Simulation summary

formula & system & theory & remark & result \\
\hline
amorphous SiO2 with 4.1 OH per nm² & reaction Ru(chd)(CO)3 → Ru(chd)(CO)2* + CO (Ru(chd)(CO)3 = tricarbonyl(1,3-cyclohexadiene)ruthenium) at a full inhibitor layer of acetic acid (bound by AcOH + OH* → C2H3O2* + H2O; 3.4 per nm²), less one molecule per cell,, 1.45 nm² cell, gas at 10 Pa & transition-state theory on r2SCAN+rVV10 & not checked against measurements; one patch of a glass that a learned potential made; the slab has a lower form; with estimated vibrations & Arrhenius activation energy of the reaction from the adsorbed state (250 °C) 1.62 eV; log10 of the prefactor of the reaction from the adsorbed state in s⁻¹ (250 °C) 14.3; log10 of the rate constant of the reaction from the adsorbed state in s⁻¹ (250 °C) -1.3; log10 of the reverse rate constant in s⁻¹ (250 °C) 11.2; Arrhenius activation energy of desorption of the gaseous product (250 °C) 0.13 eV; log10 of the prefactor of desorption of the gaseous product in s⁻¹ (250 °C) 13.5 \\
a-Si2N2O with NH2, OH and NH surface densities of 1.7, 3.4 and 3.4 nm⁻² & reaction O-H* + B2H6 → O-BH2* + BH3* + H2 (with further changes of bonds), 1.18 nm² supercell, gas pressure 10 Pa & transition-state theory on r2SCAN+rVV10 & this method missed its lab check on sticking probabilities; a lower path may exist; its edge-sharing tetrahedra may be unusually reactive; one patch of a glass that a learned potential made; other bonds change too; the slab has a lower form & Arrhenius activation energy of the reaction from the adsorbed state (250 °C) 0.79 eV; log10 of the prefactor of the reaction from the adsorbed state in s⁻¹ (250 °C) 11.5; log10 of the rate constant of the reaction from the adsorbed state in s⁻¹ (250 °C) 3.9; log10 of the reverse rate constant in s⁻¹ (250 °C) 4.7; log10 of the reaction probability per collision (250 °C) -8.4 \\
amorphous HfO2 with 6.7 OH per nm² & reaction O-H* + MoO2Cl2 → O-MoO2Cl* + HCl, 1.19 nm² cell, gas at 10 Pa & transition-state theory on rev-vdW-DF2//r2SCAN+rVV10 & this method missed its lab check on sticking probabilities; a lower path may exist; one patch of a glass that a learned potential made; with estimated vibrations & Arrhenius activation energy of the reaction from the adsorbed state (250 °C) 0.64 eV; log10 of the rate constant of the reaction from the adsorbed state in s⁻¹ (250 °C) 7.3; log10 of the reverse rate constant in s⁻¹ (250 °C) 11.8; log10 of the reaction probability per collision (250 °C) 0.0 \\
bare Ru(0001) & reaction Hf(NMe2)4 → C8H23HfN4* + H* (by C-H scission; Hf(NMe2)4 = tetrakis(dimethylamido)hafnium) at a full inhibitor layer of thiophene (bound by thiophene → C4H4S*; 2.5 per nm²), 1.57 nm² cell, gas at 10 Pa & transition-state theory on optB88-vdW//r2SCAN+rVV10 & not checked against measurements; with estimated vibrations & Arrhenius activation energy of the reaction from the adsorbed state (250 °C) 0.57 eV; log10 of the rate constant of the reaction from the adsorbed state in s⁻¹ (250 °C) 7.6; log10 of the reverse rate constant in s⁻¹ (250 °C) 11.3; log10 of the reaction probability per collision (250 °C) -4.7 \\
amorphous Si3N4 with 4.3×10¹⁴ cm⁻² NH2 and 4.3×10¹⁴ cm⁻² NH & reaction C2H2N3* + H2 → triazole + H* at a full inhibitor layer of 1,2,4-triazole (bound by triazole + NH2* → C2H2N3* + NH3; 3.4 per nm²), 1.16 nm² supercell, gas pressure 10 Pa & transition-state theory on rev-vdW-DF2//r2SCAN+rVV10 & r2SCAN+rVV10 missed its lab check on layers' densities and losses; its edge-sharing tetrahedra may be unusually reactive; one patch of a glass that a learned potential made; the slab has a lower form & Arrhenius activation energy of the reaction from the adsorbed state (250 °C) 2.77 eV; log10 of the rate constant of the reaction from the adsorbed state in s⁻¹ (250 °C) -13.7; log10 of the reaction probability per collision (250 °C) -27.2 \\
silicon (100)-(2×1) surface in which every dimer carries one OH group and one hydrogen atom (OH always on the same side of the row) & reaction OH* + BuSH → SBu* + H2O (BuSH = butanethiol), 1.18 nm² supercell, gas pressure 10 Pa & transition-state theory on rev-vdW-DF2//r2SCAN+rVV10 & this method missed its lab check on sticking probabilities & Arrhenius activation energy of the reaction from the adsorbed state (250 °C) 1.00 eV; log10 of the rate constant of the reaction from the adsorbed state in s⁻¹ (250 °C) 2.3; log10 of the reverse rate constant in s⁻¹ (250 °C) 3.1; log10 of the reaction probability per collision (250 °C) -10.4 \\
bare Cu(111) & reaction C4H4N* + H2O → pyrrole + OH* at a full inhibitor layer of pyrrole (bound by pyrrole → C4H4N* + ½ H2; 4.0 per nm²), 1.48 nm² cell, gas at 10 Pa & transition-state theory on r2SCAN+rVV10 & this method missed its lab check on layers' densities and losses; includes a rearrangement of the surface & Arrhenius activation energy of the reaction from the adsorbed state (250 °C) 0.21 eV; log10 of the prefactor of the reaction from the adsorbed state in s⁻¹ (250 °C) 13.2; log10 of the rate constant of the reaction from the adsorbed state in s⁻¹ (250 °C) 11.2 \\
clean W(110) surface & reaction SiMe2(NMe2)2 → SiMe2(NMe2)* + NMe2* (SiMe2(NMe2)2 = bis(dimethylamino)dimethylsilane), 1.13 nm² supercell, gas pressure 10 Pa & transition-state theory on rev-vdW-DF2//r2SCAN+rVV10 & this method missed its lab check on sticking probabilities; crowded by its periodic images & Arrhenius activation energy of the reaction from the adsorbed state (250 °C) 0.11 eV; log10 of the rate constant of the reaction from the adsorbed state in s⁻¹ (250 °C) 11.2; log10 of the reverse rate constant in s⁻¹ (250 °C) -2.3; log10 of the reaction probability per collision (250 °C) 0.0 \\
amorphous TiO2 with 4.1×10¹⁴ OH/cm² & reaction Ru(dmbd)(CO)3 → Ru(dmbd)(CO)2* + CO (Ru(dmbd)(CO)3 = tricarbonyl(2,3-dimethylbutadiene)ruthenium), 1.46 nm² supercell, gas pressure 10 Pa & transition-state theory on HSE06-D3(BJ)//r2SCAN+rVV10 & r2SCAN+rVV10 missed its lab check on sticking probabilities; one patch of a glass that a learned potential made; with estimated vibrations & Arrhenius activation energy of the reaction from the adsorbed state (250 °C) 1.85 eV; log10 of the rate constant of the reaction from the adsorbed state in s⁻¹ (250 °C) -4.6; log10 of the reverse rate constant in s⁻¹ (250 °C) 7.6; log10 of the reaction probability per collision (250 °C) -12.3 \\
amorphous Al2O3 with 7.2×10¹⁴ OH/cm² & reaction C5H7O2* + H2 → Hacac + H* at a full inhibitor layer of acetylacetone (enol) (bound by Hacac + OH* → C5H7O2* + H2O; 3.6 per nm²), 1.11 nm² supercell, gas pressure 10 Pa & transition-state theory on rev-vdW-DF2//r2SCAN+rVV10 & r2SCAN+rVV10 missed its lab check on layers' densities and losses; one patch of a glass that a learned potential made; the slab has a lower form & Arrhenius activation energy of the reaction from the adsorbed state (250 °C) 1.81 eV; log10 of the rate constant of the reaction from the adsorbed state in s⁻¹ (250 °C) -6.2; log10 of the reverse rate constant in s⁻¹ (250 °C) 12.4; log10 of the reaction probability per collision (250 °C) -19.4 \\
pristine (100) surface of TiN & reaction Mo(NtBu)2(NMe2)2 → Mo(NtBu)2(NMe2)* + NMe2* (Mo(NtBu)2(NMe2)2 = bis(tert-butylimido)bis(dimethylamido)molybdenum) at a full inhibitor layer of 3-hexyne (bound by hexyne → C6H9* + ½ H2; 2.8 per nm²), 1.78 nm² supercell, gas pressure 10 Pa & transition-state theory on rev-vdW-DF2//r2SCAN+rVV10 & not checked against measurements; an unconfirmed saddle; its electronic state is in doubt; the inhibitors move aside, over an unknown barrier; with estimated vibrations & Arrhenius activation energy of the reaction from the adsorbed state (250 °C) 2.38 eV; log10 of the rate constant of the reaction from the adsorbed state in s⁻¹ (250 °C) -14.3; log10 of the forward rate per site in s⁻¹, ignoring the reverse reaction (250 °C) -25.1 \\
clean Mo(110) surface & reaction Et2S → C4H9S* + H* (by C-H scission; Et2S = diethyl sulfide), 1.12 nm² supercell, gas pressure 10 Pa & transition-state theory on r2SCAN+rVV10 & this method missed its lab check on sticking probabilities & Arrhenius activation energy of the reaction from the adsorbed state (250 °C) 0.47 eV; log10 of the prefactor of the reaction from the adsorbed state in s⁻¹ (250 °C) 12.9; log10 of the rate constant of the reaction from the adsorbed state in s⁻¹ (250 °C) 8.3; log10 of the reverse rate constant in s⁻¹ (250 °C) 2.7; log10 of the reaction probability per collision (250 °C) 0.0 \\
pristine C54-TiSi2(001) & reaction SiMe2(NMe2)2 → SiMe2(NMe2)* + NMe2* (with further changes of bonds; SiMe2(NMe2)2 = bis(dimethylamino)dimethylsilane), 1.57 nm² supercell, gas pressure 10 Pa & transition-state theory on r2SCAN+rVV10 & this method missed its lab check on sticking probabilities; a lower path may exist; other bonds change too; the slab has a lower form & Arrhenius activation energy of the reaction from the adsorbed state (250 °C) 0.47 eV; log10 of the prefactor of the reaction from the adsorbed state in s⁻¹ (250 °C) 11.2; log10 of the rate constant of the reaction from the adsorbed state in s⁻¹ (250 °C) 6.6; log10 of the reverse rate constant in s⁻¹ (250 °C) 1.0; log10 of the forward rate per site in s⁻¹, ignoring the reverse reaction (250 °C) 2.7 \\
amorphous Ta2O5 with 4.7 OH per nm² & reaction [C6H5N]H* + Ru(EtCp)2 → [C6H5N]Ru(EtCp)* + EtCpH (Ru(EtCp)2 = bis(ethylcyclopentadienyl)ruthenium) at a full inhibitor layer of aniline (bound by aniline + OH* → C6H6N* + H2O; 3.9 per nm²), 1.27 nm² cell, gas at 10 Pa & transition-state theory on rev-vdW-DF2//r2SCAN+rVV10 & not checked against measurements; a higher saddle may lie on the way; a spectator ligand has slipped on or left its metal; an unconfirmed saddle; one patch of a glass that a learned potential made; the slab has a lower form; with estimated vibrations & Arrhenius activation energy of the reaction from the adsorbed state (250 °C) 3.79 eV; log10 of the rate constant of the reaction from the adsorbed state in s⁻¹ (250 °C) -24.5; log10 of the reverse rate constant in s⁻¹ (250 °C) 7.2; log10 of the reaction probability per collision (250 °C) -37.6 \\
amorphous MoO3, OH coverage 4.1 nm⁻² (native MoOx model) & reaction O-H* + HfCl4 → O-HfCl3* + HCl at a full inhibitor layer of aniline (bound by aniline + OH* → C6H6N* + H2O; 2.7 per nm²), 1.46 nm² supercell, gas pressure 10 Pa & transition-state theory on optB88-vdW//r2SCAN+rVV10 & not checked against measurements; from a constrained structure, not a true saddle; one patch of a glass that a learned potential made; with estimated vibrations & Arrhenius activation energy of the reaction from the adsorbed state (250 °C) 0.46 eV; log10 of the rate constant of the reaction from the adsorbed state in s⁻¹ (250 °C) 8.7; log10 of the reaction probability per collision (250 °C) 0.0 \\